DFT results

DFT (r2SCAN) run on Co₂Hf₂Ni₅ [#12] finished: C11 = 340 GPa, C12 = 155 GPa, C13 = 111 GPa, C22 = 323 GPa, C23 = 122 GPa, C33 = 341 GPa
DFT (r2SCAN) run on CrInLa₃S₇ [#1] finished: mean net atomic charge of La from Bader analysis = 1.95 e, mean net atomic charge of In from Bader analysis = 1.32 e, mean net atomic charge of Cr from Bader analysis = 1.19 e, mean net atomic charge of S from Bader analysis = -1.20 e
DFT (r2SCAN) run on B₂PtRh₄ [#46] finished: closest Rh–B contact distance = 2.06 Å, closest Pt–B contact distance = 2.18 Å
r2SCAN+rVV10 run on CsMn₄S₈ [#166] finished: degree of spin polarization of the current = -34 %
DFT (r2SCAN) run on Ba2Sr(AsO4)2 [R-3m] finished: number of electrons in occupied 2p states per O atom = 5.1, band center ε_2p − E_VBM of occupied O states = -1.65 eV
r2SCAN+rVV10 run on C15H11NO3 [P-1] finished: cell volume per atom = 9.0 Å³/atom
r2SCAN shifted to the HSE06 gap run on RbK2NpO5 [Immm] finished: direct absorption onset at α = 1 μm⁻¹ = 4.19 eV, calculated onset–gap separation (E_onset − E_gap) = 1.04 eV, direct absorption onset at α = 10 μm⁻¹ = 4.23 eV, α_dir(589 nm) = 0.00 per μm, ideal solar cell efficiency for a 0.5 μm thick absorber with direct absorption only = 0.4 %
r2SCAN+U run on MnO₆SbSr [#149] finished: calculated energy gap for the semiconducting spin direction = 3.57 eV
DFT (r2SCAN) run on GaHfRu [#189] finished: electric field gradient Vzz at Hf = 9.19 ×10²¹ V/m², hafnium electric field gradient (EFG) asymmetry parameter = 0.44, absolute value of the nuclear quadrupole coupling constant of hafnium = 749 MHz, maximum hafnium nuclear quadrupole resonance (NQR) frequency = 157 MHz, electric field gradient Vzz at Ru = 7.55 ×10²¹ V/m², ruthenium electric field gradient (EFG) asymmetry parameter = 0.07
r2SCAN+SOC run on BaCa₂N₄W [#61] finished: hole-band spin splitting = 0.00 meV, valence-band spin-splitting coefficient α = 0.00 eV Å, conduction-band spin splitting = 0.00 meV, spin-splitting parameter α of the conduction band = 0.00 eV Å
DFT (r2SCAN) run on La₂O₆W [#61] finished: number of electrons in occupied 5d states per La atom = 1.1, band center ε_5d − E_VBM of occupied La states = -2.17 eV, number of electrons in occupied 4f states per La atom = 0.2, band center ε_4f − E_VBM of occupied La states = -1.19 eV, number of electrons in occupied 5d states per W atom = 3.0, band center ε_5d − E_VBM of occupied W states = -4.02 eV
DFT (r2SCAN) run on AuMg₃Pd₂ [#123] finished: cell volume per atom = 16.3 Å³/atom
hybrid DFT (HSE06) run on F₆SrTc [#166] finished: calculated min. direct gap = 5.76 eV
DFT (r2SCAN) run on Sr6GaAl [I4/mmm] finished: mean net atomic charge of Sr from Bader analysis = 0.66 e, mean net atomic charge of Ga from Bader analysis = -1.93 e, mean net atomic charge of Al from Bader analysis = -2.02 e
DFT (r2SCAN) run on Hf2PdSi2 [C2/m] finished: shear elastic modulus = 86.3 GPa, Young's modulus = 222 GPa, Poisson's ratio ν = 0.28, density = 10.4 g/cc, bulk modulus under hydrostatic loading = 172 GPa, universal anisotropy index (5G_V/GR + KV/KR − 6) = 0.55
DFT (r2SCAN) run on Cu₂In₃La₃Pd [#189] finished: cell volume per atom = 23.9 Å³/atom
r2SCAN+rVV10 run on AgBr₂ClCs₄ [#10] finished: enthalpy of formation = -1.51 eV atom⁻¹
DFT (r2SCAN) run on CaCeO2Te [I4mm] finished: closest Ce–O contact distance = 2.22 Å, closest Ca–O contact distance = 2.32 Å, closest Ce–Te contact distance = 3.47 Å
DFT (r2SCAN) run on AlNpO₆Rh [#102] finished: effective mass of electrons in the (001) plane = 4.8 mₑ, electron effective mass along c = 5.0 mₑ
DFT (r2SCAN) run on C₃Mn₂Ti₂ [#12] finished: number of electrons in occupied 3d states per Ti atom = 2.8, Ti 3d-band center vs. EF (occupied states) = -3.34 eV, number of electrons in occupied 3d states per Mn atom = 5.6, Mn 3d-band center vs. EF (occupied states) = -3.19 eV, number of electrons in occupied 2p states per C atom = 3.4, C 2p-band center vs. EF (occupied states) = -4.13 eV
r2SCAN+U run on Cr₂Mg₃O₈ [#20] finished: C11 = 203 GPa, C12 = 71.0 GPa, C13 = 73.6 GPa, C22 = 228 GPa, C23 = 80.7 GPa, C33 = 205 GPa
r2SCAN+rVV10 run on Ac₃Rb₃Te₈U [#166] finished: calculated min. direct gap = 0.76 eV
r2SCAN+rVV10 run on GePbTe₃Tl [#11] finished: number of electrons in occupied 4s states per Ge atom = 1.7, Ge 4s-band center vs. EF (occupied states) = -8.38 eV, number of electrons in occupied 4p states per Ge atom = 2.3, number of electrons in occupied 5s states per Te atom = 1.8, Te 5s-band center vs. EF (occupied states) = -11.02 eV, number of electrons in occupied 5p states per Te atom = 4.2
DFT (r2SCAN) run on CrNiP₂ [#26] finished: bulk modulus = 143 GPa